At the r2SCAN level, La3Al11 (C2/m) shows a lattice constant a of 13.85 Å, a lattice constant b of 10.09 Å and a lattice constant c of 4.423 Å. According to HSE06, a (110)-oriented cubic AlP surface (film 9.7 angstroms in thickness) has an ionization potential of 6.23 eV. At the PBEsol level, the (10-10) surface of CoAg (P63/mmc) (4.6 Å film) shows a mean distance to the nearest neighbour of 2.427 Å, a distance between the film's outermost nuclei of 2.557 Å and a shortest distance between two atoms of 2.229 Å. According to PBE, GeSi3 (R3m) has a lattice constant a of 3.911 Å and a lattice constant c of 19.16 Å. According to revPBE+D3(BJ), the (11-20) surface of In4GaAs2Sb3 (R3m) (6.8 Å film) has an ionization potential of 4.70 eV. At the HSE06@PBE level, a (110)-oriented HfZrO4 surface (I41/a) (film 5.4 angstroms in thickness) shows an electron affinity of 1.68 eV. At the PBEsol level, F replacing O (next to 2 Ru) in Ba2HfRuO6 (P4/mmm) (with 16.7% fluorine) (remark: not the ground state) shows a density of states within about 0.4 eV of the Fermi level of 0.383 states/eV per atom. At the HSE06@PBE level, GaAl4P3As2 (Imm2) shows a calculated band gap of 2.11 eV. According to r²SCAN+D3(BJ), Ga replacing Cd in ZnCdGeSiO6 (R3) (1-in-4 replacement) has a calculated widest gap near the Fermi level of 2.823 eV and a calculated gap between filled and empty levels of 0.000 eV. According to WC, Mg3ZnSeS3 (Amm2) has a calculated band gap of 0.89 eV. According to PET-MAD-S 1.6 (machine-learned potential), the (10-11) surface of trigonal Te (P3221) (5.3 Å film) has a surface energy of 0.32 J/m². According to r2SCAN, In3P2Sb (C2221) (remark: doubtful: it includes the strain energy of another functional's geometry) has an energy of formation of -0.29 eV per atom. According to LDA, Sc2Ge2S5 (P-3m1) has a bulk modulus of 54 GPa. According to PBE, a neutral P vacancy (site 1 of 2) in In4P2AsSb (R3m) (32-atom cell) (remark: doubtful: the moment doesn't fit the electron count, so bands are partly filled on this k-mesh) has a net spin moment of the cell of 0.556 μB and a largest spin moment on one atom of 0.062 μB. According to optB88-vdW, neutral antisite Nb on the W sublattice in NbW2MoSe8 (P-6m2) (vs. pure elements, 36 atoms/cell) (remark: doubtful: it includes the strain energy of another functional's geometry) has a defect formation energy of -0.85 eV. According to r2SCAN, the (10-10) surface of wurtzite AlN (P63mc) (13.5 Å film) has a calculated smallest direct gap of 3.350 eV. Experimentally, bulk AlN (2H, P63mc) has a band gap of 6.2 eV (300 K). According to r2SCAN, GaBAl2As2Sb2 (Cm) has a hole mass (harmonic mean over directions) of 0.150 m_e. According to r2SCAN, O replacing F in Cu2NF (P-4m2) (with 12.5% oxygen) has a density of states within about 0.4 eV of the Fermi level of 0.360 states/eV per atom. According to PET-MAD-S 1.6 (machine-learned potential), AlGaV2Se8 (C2) has a bulk modulus of 17 GPa. At the LDA level, a sheet of SnGeSSe (Pm) (2 layers) (remark: doubtful) shows an electron affinity of 3.65 eV. According to vdW-DF-C09, a two-dimensional structure of HfSTe (P3m1) (1-layer) has a density of states within about 0.2 eV of the Fermi level of 0.221 states/eV per atom. At the GFN1-xTB (tight binding) level, a neutral Si vacancy in Si (I41/amd) (under -0.8% of biaxial strain in the (001) plane, 32-atom cell, from the pure elements) shows a defect formation energy of 1.67 eV. When Si (Fd-3m) is measured, the vacancy formation energy is 3.6 eV (error 0.2 eV). According to PET-OMAD-S (machine-learned potential), In3GaAl2P6 (P1) has an energy of formation of -0.35 eV per atom. According to PBEsol, a (100)-oriented KNi2Se2 surface (I4/mmm) (film 5.8 angstroms in thickness) has a mean distance to the nearest neighbour of 2.473 Å, a distance between the film's outermost nuclei of 4.367 Å and a shortest distance between two atoms of 2.215 Å.